With r2SCAN, we obtain for 12.5% Ce-substituted polar orthorhombic HfO2 (space group Pca21), clustered dopant configuration (unstrained Hf28Ce4O64 supercell) (remark: not checked against measurements) a B_VRH of 212 GPa and an isotropic aggregate shear modulus, (GV + GR)/2 of 106 GPa.
With rev-vdW-DF2, we obtain for Al(CH3CH(CH2)CH3)(acac)* dissociation into Al(acac)* and CH3CH(CH2)CH3* on Al/Ni-terminated NiAl(110) (acac: acetylacetonate) (remark: this method puts whole depositions too far uphill) a ΔrE for separately adsorbed species of 0.68 eV.
With HSE06, we obtain for vacancy-assisted diffusion of substitutional Sn on Al sites in 2H-AlN (path: the lowest for long-range travel within one plane, charge -2) (remark: a rival form or path lies close; not checked against measurements) a ΔVm (> 0 if the migration barrier rises under compression) of 0.1 Å³, a ∂Em/∂ε_biax in the (001) plane, tensile strain positive of 18 meV/%, a lower limit over orientations of the slope of hopping barrier versus tensile strain, uniaxial loading along [100] of -27 meV/% and an upper limit over orientations of the slope of hopping barrier versus tensile strain, uniaxial loading along [100] of 28 meV/%.
Calculations on the reaction Ni* + 2 F* + Hacac(g) → Ni vacancy + NiF(acac)(g) + HF(g) at a top Ni atom (originally bonded to 5 F) on (110) NiF2 (in-plane supercell area: 1.20 nm2) with rev-vdW-DF2//r2SCAN+rVV10 (remark: r2SCAN+rVV10 missed its lab check on which materials etch) yield an energy of the overall reaction per atom removed of 3.41 eV.